Within PBEsol, the band of the O-H stretch of OH bonded to Si (one mode per cell) at the reacting site before the step O-SiMe3* + InMe3 → O-InMe2* + SiMe4 (earlier: SiMe3(NMe2) binds at O-H and loses NMe2 as HNMe2) on OH-terminated α-cristobalite SiO2(101) with 4.9 single Si-OH groups per nm² (simulation cell of 1.6 nm²) (remark: not checked against measurements) is found to have an infrared intensity (per cell, field normal to the surface) of 32 km/mol.